Calculated properties

Hf3CSb (Cmcm, No. 63) by linear response in r2SCAN => electron-phonon coupling constant λ 0.40
Ti4ZnN2 (Cmcm, No. 63) by linear response in r2SCAN => electron-phonon coupling constant λ 0.24
Zr2O (P-3m1, No. 164) by linear response in r2SCAN => electron-phonon coupling constant λ 0.36
SmRuGe (P4/nmm) by linear response in r2SCAN => electron-phonon coupling constant λ 0.47
Zr8C3N4 (R-3m) by linear response in r2SCAN => electron-phonon coupling constant λ 0.296
AgCd5 (Cm, No. 8) by linear response in r2SCAN => electron-phonon coupling constant λ 0.28
Tb3ReB7 (Cmcm, No. 63) by linear response in r2SCAN => electron-phonon coupling constant λ 0.53
TiW7 (P4/mmm, No. 123) by linear response in r2SCAN => electron-phonon coupling constant λ 0.17